DFT results

Crystal; Symmetry; Method; Remark; Result
Tl2CaP4O12; I-4; HSE; -; "calculated minimum direct energy gap 5.87 eV; calculated E_gap with SO coupling 5.17 eV; calculated smallest same-k valence-to-conduction gap with SOC 5.47 eV"
Tl3TiSb3S8; R-3m; HSE; -; "calculated minimum direct energy gap 0.91 eV; calculated E_gap with SO coupling 0.53 eV; calculated smallest same-k valence-to-conduction gap with SOC 0.76 eV"
Ba8SrSb6; R-3; HSE; -; "calculated minimum direct energy gap 1.11 eV; calculated E_gap with SO coupling 0.62 eV; calculated smallest same-k valence-to-conduction gap with SOC 1.05 eV"
TiICl2; P-1; HSE; -; "calculated minimum direct energy gap 2.45 eV; calculated E_gap with SO coupling 2.41 eV"
AcWO4Br; C2/m; r²SCAN; -; "calculated minimum direct energy gap 3.54 eV; calculated E_gap with SO coupling 3.25 eV"
K2ZrCl4F2; C2/m; HSE; -; "calculated minimum direct energy gap 4.96 eV; calculated E_gap with SO coupling 4.96 eV"
Mg2CoH4; Cmcm; HSE; -; calculated minimum direct energy gap 1.59 eV
AsSF; P2_1/m; HSE; -; "calculated minimum direct energy gap 3.57 eV; calculated E_gap with SO coupling 3.43 eV"
KLi4NbO5; P-1; HSE; -; "calculated minimum direct energy gap 5.62 eV; calculated E_gap with SO coupling 5.60 eV"
Cs3Pr2YSe6; C2/m; r²SCAN+rVV10; 4f levels left out; calculated minimum direct energy gap 2.44 eV
AlVMoO7; Pnma; HSE; -; "calculated minimum direct energy gap 3.86 eV; calculated E_gap with SO coupling 3.86 eV"
ordered Ge0.25Si0.75O2; P3_221; HSE; -; "calculated minimum direct energy gap 7.03 eV; calculated E_gap with SO coupling 6.97 eV"